Calculated properties

We ran r2SCAN+rVV10 on BaBr<sub>5</sub>Pt (C2/c, no. 15) and found that its DOS at the Fermi level is 0.030 per eV per atom.

We ran r2SCAN+rVV10 on K2CeSc2Se6 (C2/m) and found that its nearest-neighbour bond length d(Sc–Se) is 2.73 Å, its nearest-neighbour bond length d(Ce–Se) is 2.84 Å and its nearest-neighbour bond length d(K–Se) is 3.24 Å.

We ran r2SCAN with spin–orbit coupling on AuC<sub>2</sub>K (P4/mmm, no. 123) and found that its energy separation of the spin-split valence bands is 0.00 meV, its valence-band spin-splitting strength α<sub>v</sub> is 0.00 eV Å, its CB spin splitting is 0.00 meV and its spin-splitting coefficient α<sub>CB</sub> is 0.00 eV Å.

We ran r2SCAN+rVV10 on Au<sub>2</sub>K<sub>4</sub>PSb (Amm2, no. 38) and found that its ΔH<sub>f</sub> is -0.57 eV per atom.

We ran r2SCAN+rVV10 on AsBa<sub>2</sub>BiZn (P2<sub>1</sub>/m, no. 11) and found that its ΔH<sub>f</sub> is -1.03 eV per atom.

When Ti<sub>2</sub>TaGaC<sub>2</sub> (P6<sub>3</sub>/mmc) is calculated with r²SCAN, the occupied Ga 4p band center relative to the Fermi level is -2.58 eV, the 2p orbital population per C atom (occupied states) is 3.3 and the occupied C 2p band center relative to the Fermi level is -4.26 eV.

We ran r2SCAN shifted to the HSE06 gap on AsBO<sub>5</sub>Pb (P3<sub>1</sub>, no. 144) and found that its optical absorption edge at 1 μm⁻¹ (direct transitions only) is 5.48 eV, its computed absorption edge offset above E<sub>g</sub> is 0.21 eV, its optical absorption edge at 10 μm⁻¹ (direct transitions only) is 5.60 eV, its direct optical absorption coefficient α at λ = 589 nm is 0.00 per μm and its theoretical maximum power conversion efficiency of a 0.5 μm thick solar cell from direct absorption is 0.0 %.

We ran r²SCAN on Ag<sub>2</sub>AlLa<sub>3</sub> (P4/mmm, no. 123) and found that its La 5d partial density of states at the Fermi level per eV per La atom is 1.23, its La 4f partial density of states at the Fermi level per eV per La atom is 0.11, its Ag 4d partial density of states at the Fermi level per eV per Ag atom is 0.094 and its Al 3p partial density of states at the Fermi level per eV per Al atom is 0.32.

When Se<sub>4</sub>SnTe (C2/m, no. 12) is calculated with r2SCAN+rVV10, the second-order elastic constant C<sub>11</sub> is 31.8 GPa, the second-order elastic constant C<sub>12</sub> is 12.4 GPa, the second-order elastic constant C<sub>13</sub> is 15.8 GPa, the second-order elastic constant C<sub>22</sub> is 97.0 GPa, the second-order elastic constant C<sub>23</sub> is 28.7 GPa and the second-order elastic constant C<sub>33</sub> is 79.4 GPa.

We ran r2SCAN+rVV10 on Ba<sub>3</sub>I<sub>2</sub>Se<sub>4</sub> (C2/c, no. 15) and found that its linear pressure coefficient of E<sub>g</sub> is -30.2 meV/GPa, its computed band-gap deformation potential dE_g/d ln V is 0.92 eV, its computed direct-gap volume deformation potential a<sub>V</sub> is 0.69 eV and its bulk modulus of elasticity is 30.3 GPa.

When WO3 (R-3c) is calculated with r²SCAN, the average Bader charge of W is 3.25 e and the average Bader charge of O is -1.08 e.

When Ba<sub>2</sub>Cu<sub>3</sub>O<sub>6</sub>Sr (P4/mmm, no. 123) is calculated with r2SCAN+U, the Ba 5d partial density of states at the Fermi level per eV per Ba atom is 0.055, the Sr 4d partial density of states at the Fermi level per eV per Sr atom is 0.008, the Cu 3d partial density of states at the Fermi level per eV per Cu atom is 0.43 and the O 2p partial density of states at the Fermi level per eV per O atom is 0.52.

We ran r2SCAN+rVV10 on F<sub>6</sub>HfIn<sub>2</sub> (C2/m, no. 12) and found that its density is 5.33 g/cc.

We ran r2SCAN+rVV10 on As<sub>2</sub>Ca<sub>6</sub>Cl<sub>3</sub>P (C2/m, no. 12) and found that its m<sub>e</sub>* (DOS) is 1.2 m₀, its electron effective density of states (Nc) at 300 K is 3.1e+19 cm^-3, its energy separation to the next conduction band is 0.50 eV, its effective mass of holes is 1.8 m₀, its effective hole mass for density of states calculations is 2.6 m₀ and its N<sub>V</sub> (300 K) is 1.1e+20 cm^-3.

When Ag<sub>2</sub>Ca<sub>2</sub>Zn<sub>15</sub> (R-3m, no. 166) is calculated with r²SCAN, the hyperbolic window width is 0.00 eV and the average interband ε₂ between 800 and 2500 nm is 56.

We ran r2SCAN shifted to the HSE06 gap with spin–orbit coupling on Sr2Bi2S5 (P-3m1) and found that its n<sub>o</sub>(589 nm) is 3.76 and its refractive index at 589 nm for light polarized along c is 3.10.